At the DFT-HSE06 level, Pb4MgSeTe4 (space group I4/mmm) (on the lattice of Pb4CdSeTe4) shows an E_onset (α = 10 μm⁻¹) of 1.677 eV, a reflectance at 589 nm of 56.77 %, a refractive index at 589 nm of 6.009, an extinction coefficient k at 589 nm of 2.544, a refractive index at 193 nm of 1.331 and an extinction coefficient k at 193 nm of 1.404.

According to DFT-r2SCAN, ordered ZnSe0.2Te0.8 (space group I-4) has an E_onset (α = 10 μm⁻¹) of 2.901 eV, a reflectance at 589 nm of 26.19 %, a refractive index at 589 nm of 3.083, an extinction coefficient k at 589 nm of 0.191, a refractive index at 193 nm of 1.984 and an extinction coefficient k at 193 nm of 2.372.

According to DFT-r2SCAN, 6H-SiC (space group P63mc) (+1.5% shear strain between [1-100] and [11-20]) has an E_onset (α = 10 μm⁻¹) of 5.050 eV, a reflectance at 589 nm of 20.44 %, a refractive index at 589 nm of 2.651, an extinction coefficient k at 589 nm of 0.000, a refractive index at 193 nm of 3.970 and an extinction coefficient k at 193 nm of 1.247. Experiment gives unstrained SiC (α, 6H, P63mc) a refractive index of 2.67.

According to DFT-r2SCAN, In3GaAl2As6 (space group Cm) (-1.2% biaxial strain in the (001) plane) has an E_onset (α = 10 μm⁻¹) of 2.173 eV, a reflectance at 589 nm of 35.24 %, a refractive index at 589 nm of 3.882, an extinction coefficient k at 589 nm of 0.376, a refractive index at 193 nm of 1.331 and an extinction coefficient k at 193 nm of 2.675.

At the r²SCAN-L level, ZnPtO3 (space group Cmmm) shows an E_onset (α = 10 μm⁻¹) of 2.266 eV, a reflectance at 589 nm of 28.69 %, a refractive index at 589 nm of 3.272, an extinction coefficient k at 589 nm of 0.326, a refractive index at 193 nm of 1.734 and an extinction coefficient k at 193 nm of 1.652.

At the rev-vdW-DF2 level, ZrSe3 (zirconium selenide) (space group P2_1/m) (+3% biaxial strain in the (001) plane) shows an E_onset (α = 10 μm⁻¹) of 1.474 eV, a reflectance at 589 nm of 35.64 %, a refractive index at 589 nm of 3.749, an extinction coefficient k at 589 nm of 0.865, a refractive index at 193 nm of 1.077 and an extinction coefficient k at 193 nm of 1.853.

At the DFT-PBEsol level, ordered Hf0.25Ti0.75O2 (space group P422) (on the lattice of HfZr3O8) shows an E_onset (α = 10 μm⁻¹) of 2.713 eV, a reflectance at 589 nm of 26.43 %, a refractive index at 589 nm of 3.088, an extinction coefficient k at 589 nm of 0.281, a refractive index at 193 nm of 1.780 and an extinction coefficient k at 193 nm of 1.978.

According to r²SCAN+D3(BJ), downeyite (SeO2) (at 4.5 GPa) has an E_onset (α = 10 μm⁻¹) of 4.290 eV, a reflectance at 589 nm of 14.63 %, a refractive index at 589 nm of 2.239, an extinction coefficient k at 589 nm of 0.000, a refractive index at 193 nm of 2.137 and an extinction coefficient k at 193 nm of 1.399. Measurements on SeO2 (P42/mbc) at ambient pressure find a refractive index of 1.76 (at 589 nm).